* K2Nb3O5Cl7 [C2/c, monoclinic]: r2SCAN E_form -2.31 eV per atom
* Y5IrS4 [I4/mmm, tetragonal]: r2SCAN E_form -1.96 eV per atom
* CsCuFeF6 [P-1]: r2SCAN+U E_form -2.54 eV per atom
* LaY6Sc2 [P-62m, hexagonal]: r2SCAN E_form 0.08 eV per atom
* MnInSn2Se5 [Cmc21]: r2SCAN+rVV10 E_form -0.56 eV per atom
* Zn5GaAl6 [P2/m]: r2SCAN E_form 0.06 eV per atom
* Fe5Ir [P4/mmm, tetragonal]: r2SCAN E_form -0.10 eV per atom
* Ca4NiAg [C2/c, monoclinic]: r2SCAN E_form -0.10 eV per atom
* Ba2Pd4GeBi3 [P-4m2, tetragonal]: r2SCAN+rVV10 E_form -0.67 eV per atom
* Ba3ScTi2O9 [P-3m1, trigonal]: r2SCAN E_form -3.31 eV per atom
* Li3SrTcN3 [R-3]: r2SCAN E_form -0.75 eV per atom
* AgIrSbO6 [P-31c, trigonal]: r2SCAN E_form -0.89 eV per atom
* Na2CrPa2Se6 [P-1, triclinic]: r2SCAN+rVV10 E_form -1.37 eV per atom
* Zr5Si4 [P41212]: r2SCAN E_form -0.95 eV per atom [expt.: formation enthalpy -195.3 kcal/mol, or -0.941 eV/atom (298 K)]
* ZrPtGe [Pnma, orthorhombic]: r2SCAN E_form -1.06 eV per atom
* BiMgSe2I [C2/m]: r2SCAN+rVV10 E_form -0.89 eV per atom
* Ag6Cl5F [C2/m, monoclinic]: r2SCAN E_form -0.72 eV per atom
* lithium tellurite [P-1, triclinic]: r2SCAN+rVV10 E_form -1.80 eV per atom
* AuSbSe [Cm, monoclinic]: r2SCAN+rVV10 E_form -0.13 eV per atom
* Ba2PdZn6Al [R-3m, rhombohedral]: r2SCAN E_form -0.31 eV per atom
* Rb2CaMgSb2 [P-4m2, tetragonal]: r2SCAN+rVV10 E_form -0.86 eV per atom
* Ga2GeS4 [Cccm]: r2SCAN E_form -0.53 eV per atom
* strontium hexafluorotitanate [R-3m, rhombohedral]: r2SCAN E_form -3.93 eV per atom
* CeEuCoH6 [F-43m]: r2SCAN E_form -0.57 eV per atom
* La2Ir5Zn5 [Pmmm]: r2SCAN E_form -0.54 eV per atom
* Li2CeBiS4 [P2/m, monoclinic]: r2SCAN E_form -1.45 eV per atom
* ScCo2In [Pmma]: r2SCAN E_form -0.28 eV per atom
* HfPt4Al3 [R-3m, rhombohedral]: r2SCAN E_form -1.06 eV per atom
* Na2FeO3 [C2/m]: r2SCAN+U E_form -1.62 eV per atom
* CaNi5P2 [Immm, orthorhombic]: r2SCAN E_form -0.64 eV per atom
* Rb3CeSc2Te6 [C2/m]: r2SCAN+rVV10 E_form -1.52 eV per atom
* C6H9BrN2O6P2 [P-1, triclinic]: r2SCAN+rVV10 E_form -0.76 eV per atom